Calculated properties

When vacancy-ordered double perovskite Cs2HfBr6 (Fm-3m) is calculated with PET-OMAD-S (machine-learned potential), the mean atomic volume is 35 Å³/atom.